First-principles data

DFT-PBEsol run on Al7Mg (space group P-6m2, #187) finished: bulk modulus B = 72 GPa
DFT (LDA) run on ordered Ba0.25Sr0.75O (space group Pm-3m, #221) finished: bulk modulus B = 98 GPa
DFT (LDA) run on HfN2Nb (space group P-6m2, #187) finished: bulk modulus B = 327 GPa
DFT-PBEsol run on strontiofluorite (F2Sr) finished: bulk modulus B = 74 GPa [experiment: bulk modulus = 70.09 GPa (fluorite, 298 K, isothermal, ultrasonic pulse)]
DFT-PBEsol run on ordered CuI0.5Cl0.5 (space group P-4m2, #115) finished: bulk modulus B = 53 GPa
DFT-PBEsol run on TaGa3 (space group I4/mmm) finished: bulk modulus B = 141 GPa
DFT-PBEsol run on HfPtRuSi2 (space group I-4m2, #119) finished: bulk modulus B = 215 GPa
DFT-PBEsol run on WMo2Pt (space group P4/mmm) finished: bulk modulus B = 299 GPa
DFT-PBEsol run on face-centered cubic Li finished: bulk modulus B = 14 GPa [experiment: Li (phase not stated): bulk modulus = 11.6 GPa (measurement temperature between 1 and 300 K)]
DFT-PBEsol run on ordered LiAl0.5Ga0.5Te2 (space group I-4, #82) finished: bulk modulus B = 30 GPa
revPBE run on Cu3Au-type Ir3Nb finished: bulk modulus B = 311 GPa
PET-OMAD-S (machine-learned potential) run on ordered HgSe0.5Te0.5 (space group R3m, #160) finished: bulk modulus B = 44 GPa